Crystal & Symmetry & Case & lab value & Functional & Remark & Result \\
\hline
α-quartz SiO2(10-10) with 7.6 vicinal silanols per nm² & - & reaction O-H* + SiMe3(NMe2) → O-SiMe3* + HNMe2 (first ligand exchange), 1.31 nm² cell & - & HSE06-D3(BJ)//r2SCAN+rVV10 & r2SCAN+rVV10 missed its lab check on barriers; a barrierless path may exist; a higher saddle may lie on the way; a lower path may exist; the saddle covers only a later part of the step & activation energy from the start of the reaction path 0.97 eV; apparent activation energy (TS relative to the separated reactants) -0.02 eV \\
wurtzite-type GaN with Sc substituting 16.7% of the cations in c-axis-oriented columns & - & stress-free, Ga40Sc8N48 cell & - & LDA & - & a-axis lattice parameter 3.210 Å; c-axis length 5.147 Å \\
regular Si-Si bond with added NH near the interface of SiO2 on Si(001) (model 3) & - & 1.6 Å into the Si from interface 1 & - & HISS & one site in one model; a lower structure may be missing; not checked against measurements & NH-radical binding energy (bound if >0), q = 0 before and after binding 4.74 eV; binding energy (positive if bound) relative to a free NH radical (Fermi level at the VBM of Si) 4.74 eV; binding energy (positive if bound) relative to a free NH radical (Fermi level at mid-gap of Si) 4.74 eV; binding energy (positive if bound) relative to a free NH radical (Fermi level at the CBM of Si) 4.74 eV \\
filled skutterudite BaOs$_{4}$Sb$_{12}$ & - & - & a = 9.335 Å (filled skutterudite) & r2SCAN & - & a-axis length 9.404 Å \\
hafnon (hafnium(IV) silicate) & - & vacancy on the Hf sublattice, charge -1, spin 1/2, about C1 symmetry, nucleus: Hf with 8 O at 2.10 to 2.26 Å, 4.55 Å from the atom with the most spin & - & PBEsol on HSE06 geometries & this charge is never the stable one; the isotropic part lacks core polarization & ¹⁷⁷Hf Fermi contact hyperfine interaction -1.33 MHz; dipolar ¹⁷⁷Hf hyperfine coupling constant T (A∥ = a$_{iso}$ + 2T) 0.15 MHz \\
bixbyite diindium trioxide & Ia-3, #206 & Al on the In site, on the 8a site with 6 O neighbours at a mean 2.18 Å & - & DD-RSH-CAM & the carriers may be the host's own; a charge may not be stable; a further charge may be stable & maximum stable charge state 2 e \\
monoclinic gallium sesquioxide & - & As interstitial migration, path: the lowest for long-range travel along one line, charge +3 & - & HSE06 & not checked against measurements & activation barrier for hopping 0.98 eV \\
a-InZnO (In:Zn = 1:1) & - & O atom (neighbours Zn at 1.93 Å (which has 4 O), In at 2.19 Å (4 O), In at 2.31 Å (6 O), In at 2.36 Å (7 O); 3.24 Å from the defect) at interstitial H (charge -1; as H on metal; nearest metals In at 1.8 Å, Zn at 2.3 Å, Zn at 2.7 Å, Zn at 2.9 Å and Zn at 3.0 Å) & - & LAK on r2SCAN geometries & such values missed their lab check; a learned potential made the glass; usually not the lowest form at this charge; includes a lasting rearrangement of the glass & C_Q(¹⁷O) 3.04 MHz; quadrupolar asymmetry parameter η$_{Q}$ 0.25 \\
polar orthorhombic (Pca21) ZrO2 with Ge on 3.12% of the cation sites and Ti on 3.12% of the cation sites & - & stress-free, one quasi-random Zr30GeTiO64 cell & - & LDA & - & ⟨ε^S⟩, static relative permittivity 26.5; static relative permittivity ε$_{r}$ along the long axis a at constant strain 21.9; b-axis static k value at fixed strain 29.1; ε$_{33}$^S (static, polar axis c) 28.6 \\
Cu (copper) & Fm-3m, #225 & substitutional-interstitial Si-B pair (Si on the Cu site), 108-site supercell, 3.31 Å apart, sharing 3 host neighbours, B beside 6 Cu & - & r2SCAN & - & shortest B-Cu interatomic distance 1.92 Å \\
aqueous cleavage of the Si-C bond of SiF-CH2 at a corner of the cage Si4(CH2)6, whose other corners bear H (a cluster model of SiC) by HF2⁻ & - & 3 further explicit waters, etchant at 1 mol/L, associative path & - & ωB97M-V/SMD//B3LYP-D4 & this method missed its lab check; the change with temperature is unreliable & overall free-energy barrier ΔG‡ (80 °C, largest climb from the reactants or any earlier minimum) 168.8 kJ mol⁻¹; per-bond log10 TST rate (rate in s⁻¹) for 1 M etchant at T = 80 °C -12.1 \\
amorphous In-Ga-Zn oxide (In:Ga:Zn = 2:1:1) & - & H atom (of a hydroxyl; nearest O at 0.967 and 2.44 Å; its O has Zn at 2.01 Å (which has 4 O), In at 2.22 Å (6 O), In at 2.37 Å (7 O)) at interstitial H (charge +1; as a hydroxyl; nearest metals Zn at 2.3 Å, In at 2.6 Å, In at 2.7 Å, In at 2.9 Å and In at 2.9 Å) & - & HSE06 on r2SCAN geometries & such values missed their lab check, which had only other elements; a learned potential made the glass & ²H C_Q 0.301 MHz; quadrupolar asymmetry parameter η$_{Q}$ 0.03 \\
gas-phase ion-pair formation e⁻ + Hf(MeCp)2Me(OMe) → Hf(MeCp)2Me⁺ + OCH3⁻ + e⁻ & - & - & - & ωB97M-V//ωB97X-D3(BJ) & not checked against measurements & E$_{th}$ (thermochemical, 0 K) 8.57 eV \\
thermal ALD of Ru on Ru(0001) from RuCp2, then O3 & - & doses: 10 Pa for 2 s then 100 Pa for 10 s, with 5 s purges & - & a mean-field microkinetic model on RPBE//rev-vdW-DF2 (worse than guessing on published processes) & this model missed its lab check; the model has no sink for the precursor's carbon, so any that stays limits growth; no growth of Ru, with solid RuO2 favoured; that may be false, as this functional puts deposition too far uphill & net areal density of Ru atoms added per cycle at 100 °C 0.00 atoms/nm²; net areal density of Ru atoms added per cycle at 200 °C 0.00 atoms/nm²; net areal density of Ru atoms added per cycle at 300 °C 0.00 atoms/nm² \\
Li/Ta co-substituted wurtzite AlN with cation-site fractions of 12.5% Li and 12.5% Ta & - & stress-free, one quasi-random Al36Li6Ta6N48 cell & - & r2SCAN+rVV10 & - & ECN(N) 3.8; average bond length l$_{av}$ of N 1.910 Å \\
silylation channel of the gas-phase WCl$_{5}$ + SiHCl$_{3}$ reaction leading to W(SiCl$_{3}$)Cl$_{4}$ + HCl & - & - & - & r2SCAN-D4//ωB97X-D3(BJ) (ωB97X-V for some structures) & not checked against measurements; strong spin-orbit coupling is left out & enthalpy of the doublet transition state relative to the separated reactants at 298 K 113.7 kJ mol⁻¹ \\
the reaction BCl* → B* + Cl* on W(110) & - & - & - & harmonic transition-state theory on optB88-vdW//rev-vdW-DF2 & the same calculation in rev-vdW-DF2 missed its lab check on barriers & 200 °C forward rate constant, log10(k/s⁻¹) 6.4; 300 °C forward rate constant, log10(k/s⁻¹) 7.4; 400 °C forward rate constant, log10(k/s⁻¹) 8.1; log10 of the reverse rate constant in s⁻¹ at 300 °C, per site at unit coverages 3.8 \\
V_N near the Si$_{3}$N$_{4}$/Al$_{0.25}$Ga$_{0.75}$N interface on the polar faces of Al$_{0.25}$Ga$_{0.75}$N & - & 1.2 Å into the amorphous Si3N4 from interface 1, the metal face, (0001), of Al0.25Ga0.75N against Si3N4, total charge +1, reaction: the N vacancy + H2 → 2 H on its cations & - & r2SCAN + transition-state theory with a kT/h prefactor & one path at one site in one model; not checked against measurements & log10 k$_{f}$ (k$_{f}$ in s⁻¹, ZPE-corrected) at 125 °C 6.7; log10 k$_{f}$ (k$_{f}$ in s⁻¹, ZPE-corrected) at 400 °C 9.5; log10 of the ZPE-corrected reverse rate constant in s⁻¹ at 125 °C -14.8; log10 of the ZPE-corrected reverse rate constant in s⁻¹ at 400 °C -3.3 \\
amorphous InGaZnO$_{4}$ generated with a cooling rate of 270 K/ps & - & O atom (bonded to 1 In, 1 Ga and 1 Zn; 2.58 Å from the defect) at an O vacancy holding one H (charge +1; as H on metal; the missing O was bonded to 2 In and 2 Zn; nearest metals Zn at 1.8 Å, Zn at 1.8 Å, In at 2.6 Å, In at 2.7 Å and Ga at 2.8 Å) & - & LAK on r2SCAN geometries & such values missed their lab check; a learned potential made the glass; the sign means little, as η is near 1 & C_Q(¹⁷O) 4.91 MHz \\
reaction chd* → cyclo[CH2CHCHCHCHCH]* + H* on Si-terminated Mo5Si3(110) & - & chd: 1,3-cyclohexadiene & - & harmonic transition-state theory on optB88-vdW//rev-vdW-DF2 & the same calculation in rev-vdW-DF2 missed its lab check on barriers; the barrier may be too low, as DFT didn't follow the whole path & 200 °C forward rate constant, log10(k/s⁻¹) 4.4; 300 °C forward rate constant, log10(k/s⁻¹) 6.0; 400 °C forward rate constant, log10(k/s⁻¹) 7.1; log10 of the reverse rate constant in s⁻¹ at 300 °C, per site at unit coverages 6.5; log10 of the reaction probability per gas-surface collision at 300 °C 0.0 \\
gas-phase dissociation Si(NMe2)2(OH) → Si(NMe2)2 + OH & - & - & - & PBE0-D3(BJ)//ωB97X-D3(BJ) & not checked against measurements & bond dissociation energy (BDE) at 0 K 3.48 eV \\
cubic SiC (3C, F-43m) with 6.25% of the silicon atoms replaced by antimony (3.0×10²¹ cm⁻³) & - & periodic array of neutral dopants, at the undoped r2SCAN lattice, no spin-orbit coupling & - & LAK on r2SCAN geometries & not checked against measurements & mean energy of the Sb s level in the conduction band (above the valence band edge) 5.21 eV; bottom of the Sb s level in the conduction band (above the valence band edge) 4.64 eV; top of the Sb s level in the conduction band (above the valence band edge) 5.56 eV; filling of the Sb s level in the conduction band 0.0 %; share on Sb of the Sb s level in the conduction band 33 % \\
clean (110) facet of rutile-structured SnO$_{2}$ & - & reaction Sn* + TiF4(g) → [1 Ti in Sn's place]* + SnF4(g) at a top Sn atom (originally bonded to 5 O), 1.29 nm² cell & - & ωB97M-V//r2SCAN+rVV10 & not checked against measurements; sensitive to the slab's thickness & ΔE of the conversion reaction 1.79 eV \\
free-standing α-Al$_{2}$O$_{3}$(0001) thin film (corundum, R-3c, 8 cation layers) & - & indexed on a 4.8 × 4.8 × 13.0 Å cell, with 1 × (O replaced by 2 Cl) on each face per 20 Å² cell & - & r2SCAN+rVV10 & not checked against measurements & surface excess stress parallel to the cell edge of length 4.75 Å (positive values indicate tension) -5.57 N/m; surface stress ⊥ 4.75 Å cell edge (+ tensile, − compressive) -6.02 N/m; shear surface stress along the 4.75 Å cell edge (absolute value) 1.25 N/m \\